| formula | system | method | remark | result |
|---|---|---|---|---|
| OH-terminated amorphous SiO₂ (4.1 OH nm⁻²) | reaction O-H* + MoO2Cl2 → O-MoO2Cl* + HCl at a full inhibitor layer of bis(dimethylamino)dimethylsilane (bound by SiMe2(NMe2)2 + H* → SiC4H12N* + C2H7N; 2.1 per nm²), less one molecule per cell,, supercell area of 1.45 nm² | HSE06-D3(BJ)//r2SCAN+rVV10 | not checked against measurements; a higher saddle may lie on the way; an unconfirmed saddle; one patch of a glass that a learned potential made; the reference layer relaxed to a lower form; the slab has a lower form | E_TS − E(separated reactants) 0.11 eV; E_TS − E_IS, with the adsorbed state as initial state (IS) 0.81 eV |
| NH₂/NH-terminated amorphous Si₃N₄ (4.3 NH₂/nm², 4.3 NH/nm²) | reaction [C6H5S]* + HfCp(NMe2)3 → NMe2* + [C6H5S]Hf(C5H5)(NMe2)2 (HfCp(NMe2)3 = (cyclopentadienyl)tris(dimethylamido)hafnium) at a full inhibitor layer of benzenethiol (bound by PhSH + NH2* → C6H5S* + NH3; 3.4 per nm²), supercell area of 1.16 nm² | r2SCAN+rVV10 | not checked against measurements; from a constrained structure, not a true saddle; its edge-sharing tetrahedra may be unusually reactive; one patch of a glass that a learned potential made; the slab has a lower form | E_TS − E(separated reactants) 4.97 eV; E_TS − E_IS, with the adsorbed state as initial state (IS) 5.70 eV |
| bare Ru(0001) surface | reaction HfCp(NMe2)3 → C11H22HfN3* + H* (by C-H scission; HfCp(NMe2)3 = (cyclopentadienyl)tris(dimethylamido)hafnium) at a full inhibitor layer of ethanol (bound by EtOH → C2H5O* + ½ H2; 5.7 per nm²), less one molecule per cell,, supercell area of 1.57 nm² | r2SCAN+rVV10 | not checked against measurements; an unconfirmed saddle; the inhibitors move aside, over an unknown barrier | E_TS − E(separated reactants) 0.22 eV; E_TS − E_IS, with the adsorbed state as initial state (IS) 0.92 eV; shift of the transition-state energy by the inhibitor, inhibited less uninhibited surface, each at its best site 3.27 eV |
| OH-terminated amorphous HfO₂ (6.7 OH nm⁻²) | reaction [C4H9O3P]H* + HfCl4 → [C4H9O3P]HfCl3* + HCl at a full inhibitor layer of butylphosphonic acid (bound by BuPO3H2 + OH* → PC4H10O3* + H2O; 3.3 per nm²), less one molecule per cell,, supercell area of 1.19 nm² | ωB97M-V//r2SCAN+rVV10 | not checked against measurements; one patch of a glass that a learned potential made; the reference layer relaxed to a lower form | E_TS − E(separated reactants) -1.10 eV; E_TS − E_IS, with the adsorbed state as initial state (IS) 0.99 eV; energy change of reaction from isolated reactants to adsorbed products -1.43 eV; energy of the separated products relative to the separated reactants -1.26 eV |
| OH-terminated amorphous Al₂O₃ (7.2 OH nm⁻²) | reaction Mo(CO)6 → Mo(CO)5* + CO at a full inhibitor layer of butyl(dimethylamino)dimethylsilane (bound by SiMe2(nBu)(NMe2) + H* → SiC6H15* + C2H7N; 2.7 per nm²), supercell area of 1.11 nm² | rev-vdW-DF2//r2SCAN+rVV10 | not checked against measurements; from a constrained structure, not a true saddle; one patch of a glass that a learned potential made; the slab has a lower form | E_TS − E(separated reactants) 5.50 eV; E_TS − E_IS, with the adsorbed state as initial state (IS) 5.88 eV |